Within HSE06 on r2SCAN geometries, Se substituting for P at the P core of a 90° Shockley partial in indium monophosphide (F-43m) (Burgers vector 1/6⟨112⟩, line along ⟨110⟩, glide plane (111), core structure: glide set, with the double-period reconstruction, one defect per 16.7 Å of line) (remark: not checked against measurements; includes the potential of a charged line, which depends on the cell) is found to have an ε(+1/-1) − E_VBM,bulk at the core of 0.82 eV and an ε(-1/-3) − E_VBM,bulk at the core of 1.32 eV.
Within r²SCAN, Ni substituting for Al at a mixed (a+c) threading dislocation in aluminium nitride (P63mc) (b = 1/3⟨11-23⟩, line direction [0001], slip plane (1-100), lowest-energy core found, one defect every 10.0 Å along the line) (remark: not checked against measurements) is found to have an ε(0/-1) − E_VBM,bulk at the core of 2.08 eV, an ε(-1/-2) − E_VBM,bulk at the core of 2.91 eV, an ε(+1/0) − E_VBM in the bulk of 0.08 eV, an ε(0/-1) − E_VBM in the bulk of 2.02 eV and an ε(-1/-2) − E_VBM in the bulk of 4.18 eV.
Fe substituting for Al at the Al core of a 30° Shockley partial in aluminium arsenide (F-43m) (Burgers vector 1/6⟨112⟩, line along ⟨110⟩, glide plane (111), core structure: glide set, with its core atoms paired along the line, one defect per 16.1 Å of line) was studied in r²SCAN (remark: not checked against measurements), where its ε(0/-1) − E_VBM in the bulk equals 0.98 eV.
Within HSE06 on r2SCAN geometries, O_Sb at the Ga core of the 30° Shockley partial dislocation in gallium(III) antimonide (F-43m) (Burgers vector 1/6⟨112⟩, line along ⟨110⟩, glide plane (111), core structure: glide set, with its core atoms paired along the line, one defect per 17.3 Å of line) (remark: not checked against measurements; includes the potential of a charged line, which depends on the cell; an electronic state is unsure) is found to have an ε(+1/-1) − E_VBM,bulk at the core of 0.59 eV.
In_Si at the Si core of the Lomer edge dislocation in carborundum (F-43m) (Burgers vector 1/2⟨110⟩, line along ⟨110⟩, glide plane (001), core structure: 5/7 ring, one defect per 12.3 Å of line) was studied in r²SCAN (remark: not checked against measurements; the crystal between the cell's cores is strongly sheared), where its ε(0/-1) − E_VBM,bulk at the core equals 0.54 eV and its ε(0/-1) − E_VBM in the bulk equals 0.29 eV.
Within r²SCAN, As substituting for Ga at the Ga core of a 90° Shockley partial in gallium monophosphide (F-43m) (Burgers vector 1/6⟨112⟩, line along ⟨110⟩, glide plane (111), core structure: glide set, with the double-period reconstruction, one defect per 15.4 Å of line) (remark: not checked against measurements; includes the potential of a charged line, which depends on the cell) is found to have an ε(+2/+1) − E_VBM,bulk at the core of 0.88 eV and an ε(+1/0) − E_VBM,bulk at the core of 1.16 eV.
Manganese on the gallium sublattice at a threading edge dislocation with b = 1/3⟨11-20⟩ in gallium mononitride (P63mc) (Burgers vector 1/3⟨11-20⟩, line along [0001], glide plane (1-100), core structure: 8 ring, one defect per 10.4 Å of line) was studied in r²SCAN (remark: not checked against measurements), where its ε(+1/-1) − E_VBM,bulk at the core equals 1.35 eV, its ε(+2/+1) − E_VBM in the bulk equals 0.42 eV, its ε(+1/0) − E_VBM in the bulk equals 0.80 eV and its ε(0/-1) − E_VBM in the bulk equals 1.42 eV.
Within r²SCAN, H interstitial at the perfect 60° dislocation in carbon (Fd-3m) (Burgers vector 1/2⟨110⟩, line along ⟨110⟩, glide plane (111), core structure: glide set, with a 5/7 ring and its core atoms paired along the line, one defect per 10.1 Å of line) (remark: not checked against measurements) is found to have an ε(+1/0) − E_VBM,bulk at the core of 0.21 eV, an ε(0/-1) − E_VBM,bulk at the core of 2.47 eV, an ε(+1/0) − E_VBM in the bulk of 1.00 eV and an ε(0/-1) − E_VBM in the bulk of 3.39 eV.